First-principles data

Calculations on a Ge_{Zr}-Al_{Zr} pair in m-zirconium dioxide (charge 0, spin 1/2, about C1 symmetry, nucleus: Ge with 4 O at 1.80 to 1.83 Å, part of the defect, 2.7 Å from the atom with the most spin) with r2SCAN on HSE06 geometries (remark: a lower, rearranged state exists) yield a ⁷³Ge quadrupolar coupling constant of -43.9 MHz and a spin-up minus spin-down electron count in the atom's Voronoi cell of -0.006 electrons.
With r2SCAN on HSE06 geometries, we obtain for a Zr_{Al}-Ge_{Al} pair in wurtzite aluminum nitride (charge +1, spin 1/2, about Cs symmetry, nucleus: Ge with 4 N at 1.85 to 1.89 Å, part of the defect, 3.35 Å from the atom with the most spin) (remark: this charge is never the stable one) a ⁷³Ge quadrupolar coupling constant of 11.8 MHz and a spin-up minus spin-down electron count in the atom's Voronoi cell of 0.026 electrons.
Calculations on a Va_{Ge}-Hf_{Ge} pair in α-quartz germania (charge -1, spin 1/2, about C1 symmetry, nucleus: Ge with 4 O at 1.73 to 1.85 Å, 2.73 Å from the atom with the most spin) with DD-PBE0 on HSE06 geometries yield a ⁷³Ge quadrupolar coupling constant of -31.9 MHz and a spin-up minus spin-down electron count in the atom's Voronoi cell of -0.002 electrons.
With HSE06, we obtain for a Ge_{Al}-F_{O} pair in alpha-aluminum oxide (R-3c, no. 167) (charge +1, spin 1/2, about C1 symmetry, nucleus: Ge with 5 O at 1.88 to 2.13 Å, part of the defect and with the most spin) (remark: this charge is never the stable one) a ⁷³Ge quadrupolar coupling constant of 23.6 MHz, an electric field gradient asymmetry parameter of 0.77, a spin-up minus spin-down electron count in the atom's Voronoi cell of 0.445 electrons, a s-projected spin magnetization within the atom's PAW sphere of 0.338 electrons, a p-orbital spin population in the atom's PAW sphere of 0.096 electrons and a d-orbital spin population in the atom's PAW sphere of 0.003 electrons.